{"compound": "(001) monoclinic Ag2 Au5 surface", "space_group": "C2/c", "system": "14.9 Å thick", "method": "EAM (force field)", "surface energy γ [J/m^2]": 1.17}
{"compound": "cubic Ir1 Sb1 Te1", "space_group": "P2_13", "method": "MACE-MPA-0+D3(BJ) (machine-learned potential)", "formation enthalpy [eV atom⁻¹]": -0.46}
{"compound": "RbAgHgSe2", "space_group": "C2/m", "method": "HSEsol", "theoretical band gap [eV]": 0.75}
{"compound": "monoclinic O6 Sn1 Ta2", "space_group": "C2/m", "method": "r2SCAN", "formation enthalpy [eV atom⁻¹]": -2.66}